PET-OMat-S (machine-learned potential) gives AuCo3InNi (space group P-6m2) a shear modulus (Hill average) of 29.08 GPa, a Young's modulus (Hill average) of 81.79 GPa, an elastic constant C11 of 208.0 GPa, an elastic constant C12 of 181.2 GPa, an elastic constant C13 of 61.05 GPa and an elastic constant C33 of 290.4 GPa. PET-MAD-S 1.6 (machine-learned potential) predicts that C3Ti2V2 (space group C2/m) has a shear modulus (Hill average) of 126.8 GPa, a Young's modulus (Hill average) of 306.6 GPa, a Poisson's ratio (Hill average) of 0.209, a longitudinal speed of sound in a polycrystal of 8.184 km/s, a transverse speed of sound in a polycrystal of 4.964 km/s and an elastic Debye temperature of 739.5 K. PET-OMat-S (machine-learned potential) predicts that Nb2W7 (space group P-3m1) has a shear modulus (Hill average) of 110.6 GPa, a Young's modulus (Hill average) of 291.7 GPa, an elastic constant C11 of 409.8 GPa, an elastic constant C12 of 190.7 GPa, an elastic constant C13 of 201.5 GPa and an elastic constant C33 of 398.3 GPa. DFT-PBEsol predicts that Cd2Ge3O8 (space group C2/m) has a shear modulus (Hill average) of 51.80 GPa, a Young's modulus (Hill average) of 139.8 GPa, a Poisson's ratio (Hill average) of 0.349, a longitudinal speed of sound in a polycrystal of 5.930 km/s and a transverse speed of sound in a polycrystal of 2.854 km/s.